Simulation summary

- hydroxylated (101) surface of α-cristobalite SiO2, 4.9 OH nm⁻², all single silanols, reaction O-AlMe(OiPr)* + OH → O-Al(OH)(OiPr)* + Me (ligand's substitution by a radical; following O-H* + AlMe2(OiPr) → O-AlMe(OiPr)* + CH4; the grafted Al is bonded to one O and one OH of the surface), A = 1.63 nm² per surface cell: r²SCAN+rVV10 (remark: the saddle may be that of another motion) Al-O distance at the transition state (a bond that the reaction forms) 1.71 Å, Al-C distance at the transition state (a bond that the reaction breaks) 2.47 Å, lower bound on the transition state's imaginary frequency 66 cm-1